- α-quartz SiO2 (P3221), As on Si's site next to a vacancy of O, net spin 0 μB at charge +1 and 1 μB at charge 0, in a metastable form at charge 0: DD-r2SCAN (remark: one vibration describes it poorly; such values missed their lab check) Huang–Rhys factor S for relaxation in charge state +1 from the geometry of charge state 0 85, effective phonon energy at charge +1, +1/0 configuration coordinate 34 meV, effective phonon energy at charge 0, +1/0 configuration coordinate 18 meV, emission FWHM at 0 K for hole capture in charge state 0 0.54 eV
- rhombohedral GaInO4Zn (R3m, #160), Pt-for-Zn substitution (Pt(Zn)): r²SCAN Bader charge on Pt for defect charge state q = +3 1.66 e, Bader charge on Pt for defect charge state q = +2 1.45 e, Bader charge on Pt for defect charge state q = +1 1.18 e, Bader charge on Pt for defect charge state q = 0 0.82 e
- HfO2 (Pca21), interstitial H, net spin 1 μB at charge 0 and 0 μB at charge -1, in a metastable form at charge 0: r²SCAN (remark: one charge is never the lowest (negative U); such values missed their lab check) free-to-bound emission linewidth at 0 K (electron capture in charge state 0) 0.64 eV
- pristine ruthenium (0001) substrate, C atom (in C8H10O2Ru; bonded to 3 C and Ru; one of 2 alike) of the adsorbed product of the step Ru(dmbd)(CO)3 → Ru(dmbd)(CO)2* + CO* (dmbd = 2,3-dimethylbutadiene), surface coverage 0.99 nm⁻²: r2SCAN on r2SCAN+rVV10 geometries (remark: the product may have lower forms; a charge-transfer final state, so the main line may lie higher) Bader charge of C with the core hole (hole charge included) -1.21 e, change in adsorbate Bader electron population from the ground state to the core-hole state (overestimates electron transfer) 0.85